Calculated properties

TaNbW$_2$Mo$_8$ (P$\bar{1}$), (100) in-plane biaxial strain of +2.4%; HSE06; volume 16.2 Å³ per atom
InGa$_4$AlNSb$_5$ (Cm); LAK (remark: doubtful: it includes the strain energy of another functional's geometry); energy of formation -0.15 eV per atom
AlIn$_3$PAsSb$_2$ (Cm); HSE06; energy of mixing from In4PAsSb2 and Al4PAsSb2 in the Cm structure 28.22 meV/atom
LaAuCo$_2$ (R3m); AM05; computed band gap 0.00 eV